First-principles data

ωB97M-V/SMD//B3LYP-D4 predicts that the first transition state in the aqueous oxidation of the Si-Si bond of SiH3-SiH3 (a cluster model of silicon) by HO2⁻ (no further explicit waters, etchant at 1 mol/L, multistep oxidation; at this point: Si-O forms) has a Wiberg bond index of the Si–Si bond to the leaving group of 1.01, an IAO partial charge of the central Si of 0.39 e and an IAO charge q(Si) of the leaving atom of 0.39 e.